DFT results

We ran PBE+rVV10L on WVS₂Se₂ in P3m1, trigonal ((0001) in-plane biaxial strain of +2%) and found that its D(E) averaged from about 0.2 eV below to about 0.2 eV above E<sub>F</sub> is 0.261 states/eV per atom, its near-E<sub>F</sub> spin polarization is -55.21 % and its max. atomic spin moment m<sub>s</sub> is 0.785 Bohr magnetons.